First-principles data

HSE gives F on O's site next to a vacancy of O in monoclinic HfO2 (P21/c) (on the O site with 4 Hf neighbours at a mean 2.20 Å and the O site with 3 Hf neighbours at a mean 2.08 Å, net spin 0 μB at charge -1 and 1 μB at charge -2) (remark: a lower electronic state was found; such energies were too low in their lab check) an E_opt (vertical), electron photoionization to the conduction band from charge -2 of 0.89 eV.
DD-r²SCAN predicts that a N interstitial in β-Si3N4 (P63/m) (net spin 0 μB at charge -1 and 1 μB at charge -2, in a metastable form at charge -1) (remark: one charge is never the lowest (negative U); such values missed their lab check) has an E_opt (vertical), electron photoionization to the conduction band from charge -2 of 4.63 eV and a classical (Franck-Condon) emission energy for radiative hole capture at charge -2 of 2.33 eV.